DFT results

(0001) surface of GaN with three quarters of the outermost gallium atoms bonded to NH2 and the remainder to NH3, band of the torsion of NH2 bonded to Ga (mixed with the Ga-N stretch of NH2 bonded to Ga; the 2nd highest in wavenumber of 4 such; 2 modes per cell), 1.0 nm² surface cell | rev-vdW-DF2 (remark: the slab has an unscreened polarization field) | harmonic band position averaged over modes with intensities as weights 512 1/cm
amorphous SiO2 with 4.1 OH per nm², band of the bend of OH bonded to Si (2 modes per cell) at the reacting site after the step O-H* + Si(nPr)(OMe)3 → O-Si(nPr)(OMe)2* + MeOH, 1.5 nm² cell | DFT (PBEsol) (remark: such values missed their lab check in r2SCAN+rVV10; one small patch, and a learned potential made the glass; the product may have lower forms) | harmonic band position averaged over modes with intensities as weights 1059 1/cm
c-indium(III) oxide, O-site N paired with a missing In atom, charge +4, C1 symmetry, local vibrational mode: the highest of 6 found about its light atoms | PBEsol at r2SCAN's lattice (remark: its lab check passed, but had no case like this; further local modes may be missing) | ν_harm 1478 1/cm
AlN(10-10), with one NH2 on each top Al and one H on each top N, band of the Mo-N stretch of NH bonded to Al and Mo (mixed with the Al-N stretch of NH bonded to Al and Mo; bend of NH bonded to Al and Mo; one mode per cell) at the reacting site after the step N-H* + MoO2Cl2 → N-MoO2Cl* + HCl, 0.9 nm² cell | DFT (PBEsol) (remark: the product may have lower forms) | ν̃_harm 789 1/cm
HZO (HfZrO4) in Pc, #7, Hf-site Si, polar orthorhombic phase, Hf and Zr in alternate (001) planes, charge 0, C1 symmetry, local vibrational mode: the 2nd highest of 3 | RPBE at r2SCAN's lattice (remark: its lab check passed, but had no case like this; the structure may be metastable in r2SCAN) | ν_harm 908 1/cm
Si(001)-2×1 with all other surface sites capped by H, band of the umbrella of SiH3 bonded to Ge (one mode per cell) at the reacting site after the step SiH3Cl(g) → SiH3* + Cl* (at neighbouring atoms of two dimers in one row (bare Ge and bare Ge)), 2.4 nm² surface cell | DFT (PBEsol) (remark: the product may have lower forms) | ν̃_harm 798 1/cm
β-Si3N4(0001) with 6.0 NH2 and 6.0 NH per nm², band of the bend of NH bonded to two Si (mixed with the wag of NH2 bonded to Si; torsion of NH2 bonded to Si; the 3rd highest in wavenumber of 3 such; one mode per cell) at the reacting site after the step Mo(CO)6 → Mo(CO)5* + CO, 1.5 nm² cell | r2SCAN+rVV10 (remark: such values missed their lab check in r2SCAN+rVV10; the product may have lower forms) | ν̃_harm 715 1/cm | harmonic band position after H → D exchange 508 1/cm
SH/H-terminated Ge(100)-(2×1) (one of each per dimer, all SH on the same side of the dimer row), band of the Ge-H stretch of GeH bonded to three Ge (4 modes per cell), 1.3 nm² surface cell | DFT (PBEsol) | harmonic band position averaged over modes with intensities as weights 2010 1/cm
alpha-aluminum oxide, Al-site C paired with O-site F, charge 0, C1 symmetry, local vibrational mode: the highest of 2 | HSE06 at r2SCAN's lattice (remark: its lab check passed, but had no case like this) | ν_harm 1011 1/cm
gaseous SeBr2, name: selenium dibromide | ωB97X-D3(BJ) | harmonic vibrational frequency of mode 1 of 3 (ascending order) 109 1/cm | harmonic vibrational frequency of mode 2 of 3 (ascending order) 326 1/cm | harmonic vibrational frequency of mode 3 of 3 (ascending order) 326 1/cm
monoclinic HfO2 in P21/c, Si on Hf's site next to interstitial N, charge +3, C1 symmetry, local vibrational mode: the 2nd highest of 4 | PBEsol at r2SCAN's lattice (remark: its lab check passed, but had no case like this) | ν_harm 868 1/cm
gaseous WOBr⁻, triplet, anion of: bromooxotungsten | ωB97X-D3(BJ) (remark: a ground state's spin is unsure) | harmonic vibrational frequency of mode 1 of 3 (ascending order) 54 1/cm | harmonic vibrational frequency of mode 2 of 3 (ascending order) 209 1/cm | harmonic vibrational frequency of mode 3 of 3 (ascending order) 994 1/cm
gaseous NbBr2⁻, quintet, anion of: niobium dibromide | ωB97X-D3(BJ) (remark: a ground state's spin is unsure) | harmonic vibrational frequency of mode 3 of 4 (ascending order) 175 1/cm | harmonic vibrational frequency of mode 4 of 4 (ascending order) 257 1/cm
indium phosphide (InP), P-site N paired with a missing P atom, charge +3, Cs symmetry, local vibrational mode: the 2nd highest of 3 | RPBE at r2SCAN's lattice | harmonic frequency calculated in the 64-atom host supercell with one k-point 432 1/cm
InGaZnO4 in P2/m, Si on Ga's site next to interstitial O, Ga and Zn ordered in rows, charge -1, C1 symmetry, local vibrational mode: the highest of 4 | DFT (r2SCAN) (remark: its lab check passed, but had no case like this) | ν_harm 921 1/cm | harmonic LVM frequency ω with ³⁰Si instead of ²⁸Si as the defect Si atom 918 1/cm | harmonic frequency ω with the defect oxygen atom labeled as ¹⁸O instead of ¹⁶O 882 1/cm | ω_harm (¹⁶O→¹⁸O, one O at 1.66 Å from defect Si) 916 1/cm
gaseous Ti(NH2)⁻, triplet, anion of: amidotitanium | ωB97X-D3(BJ) | harmonic vibrational frequency of mode 1 of 6 (ascending order) 225 1/cm | harmonic vibrational frequency of mode 2 of 6 (ascending order) 427 1/cm | harmonic vibrational frequency of mode 3 of 6 (ascending order) 555 1/cm | harmonic vibrational frequency of mode 4 of 6 (ascending order) 1551 1/cm | harmonic vibrational frequency of mode 5 of 6 (ascending order) 3497 1/cm | harmonic vibrational frequency of mode 6 of 6 (ascending order) 3582 1/cm